Calculations on a C atom (in C2H6Ga; bonded to 3 H and Ga; one of 2 alike) of the adsorbed product of the step O-H* + GaMe3 → O-GaMe2* + CH4 on OH-covered β-Ga₂O₃(010) (terminal hydroxyl density 5.8 nm⁻², bridging hydroxyl density 5.8 nm⁻²) (coverage = 0.73/nm2) with r2SCAN+rVV10 (remark: the product may have lower forms) yield a shortest bond length C-H of 1.09 Å, a longest bond length C-H of 1.10 Å, a bond length C-Ga of 1.96 Å and a height above the adsorbate-free surface's top heavy atom of 0.6 Å.
Calculations on the reaction O-Zr(C5H5)(NMe2)2* → O-Zr(C5H5)(NMeCH2)* + HNMe2 (hydrogen transfer between ligands; following O-H* + ZrCp(NMe2)3 → O-Zr(C5H5)(NMe2)2* + HNMe2; the grafted Zr is bonded to one O of the surface) on hydroxylated α-cristobalite SiO₂(101) with 4.9 single silanols per nm² (1.63 nm² supercell) with transition-state theory on ωB97M-V//r2SCAN+rVV10 (remark: not checked against measurements) yield a log10 of the rate constant of crossing the barrier in s⁻¹ (100 °C) of -7.4, a log10 of the rate constant of crossing the barrier in s⁻¹ (200 °C) of -3.0, a log10 of the rate constant of crossing the barrier in s⁻¹ (300 °C) of -0.2 and a log10 of the rate constant of crossing the barrier in s⁻¹ (400 °C) of 1.8.
Calculations on In-substituted wurtzite Al₀.₈₃Sc₀.₁₇N (12.5% cation-site substitution) (0 GPa, Al₃₄Sc₈In₆N₄₈ quasirandom supercell, single configuration, one polar domain) with DFT-HSE06 (remark: the same calculation in r2SCAN+rVV10 missed its lab check) yield a piezoelectric constant d33 of 9.8 pm/V, a piezoelectric constant d31 of -3.9 pm/V, a piezoelectric constant d15 of -3.2 pm/V and a piezoelectric constant d33,f of a clamped film (along c) of 6.38 pm/V.
With optB88-vdW//rev-vdW-DF2, we obtain for COH adsorbed on the Hf/N termination of HfN(100) (remark: the same calculation in rev-vdW-DF2 missed its lab check; the program warned about an electronic state) a formation energy (against CH4(g), H2O(g) and H2(g)) of 2.57 eV.
With r2SCAN+rVV10, we obtain for an unsupported 6-cation-layer Hf₀.₅Zr₀.₅O₂ (100) slab cleaved from the monoclinic P21/c phase (ordering: alternating Hf/Zr planes, biaxial strain: -3%, adsorbates: none) (remark: the same calculation in HSE06 missed its lab check; the k-mesh can miss a band edge) an ionisation energy (from the bulk band edge, mean of both faces) of 7.74 eV.
With DFT-PBEsol, we obtain for Ce-substituted perovskite SrTiO₃ (1 Ce on Ti sites per 4 formula units) (P1 crystal, free of mechanical stress) (remark: not checked against measurements) a theoretical band gap of 2.43 eV.
With transition-state theory on rev-vdW-DF2//r2SCAN+rVV10, we obtain for the reaction C2H2N3* + H2 → triazole + H* at a full inhibitor layer of 1,2,4-triazole (bound by triazole + NH2* → C2H2N3* + NH3; 3.4 per nm²) on amorphous Si3N4 with 4.3 NH2 and 4.3 NH per nm² (1.16 nm² cell, gas at 10 Pa) (remark: r2SCAN+rVV10 missed its lab check on layers' densities and losses; its edge-sharing tetrahedra may be unusually reactive; one patch of a glass that a learned potential made; the loss may only thin the layer; the slab has a lower form) a log10 of the net rate per site in s⁻¹, ignoring competing reactions (150 °C) of -28.2, a log10 of the net rate per site in s⁻¹, ignoring competing reactions (250 °C) of -22.0, a log10 of the net rate per site in s⁻¹, ignoring competing reactions (350 °C) of -17.7 and a log10 of the net rate per site in s⁻¹, ignoring competing reactions (450 °C) of -14.6.
With scalar-relativistic Hartree-Fock, we obtain for a free pair of neutral neon and ruthenium atoms (lowest electronic state found, head-on collision, vs. center-of-mass energy) (remark: not checked against measurements) a distance of closest approach (at 1000 eV) of 0.4793 Å and a distance of closest approach (at 3000 eV) of 0.3135 Å.